Computed values

Formula, Space group, Case, Theory, Work function [eV]
NbCoP, Pnma, "(010) surface, 5.4 Å film", r2SCAN+rVV10, 4.5